Within r2SCAN+rVV10, cerium at the molybdenum position (Ce_{Mo}) in 2H-molybdenum diselenide (space group P6_3/mmc) (remark: this charge state isn't settled) is found to have a net atomic charge of Ce from Bader analysis, defect charge state 0 of 1.56 e. Cerium at the scandium position (Ce_{Sc}) in ordered Sc0.125Al0.875N (space group Cm) (ordered alloy) was studied in r²SCAN, where its net atomic charge of Ce from Bader analysis, defect charge state +1 equals 2.03 e, its net atomic charge of Ce from Bader analysis, defect charge state 0 equals 1.76 e and its net atomic charge of Ce from Bader analysis, defect charge state -1 equals 1.45 e.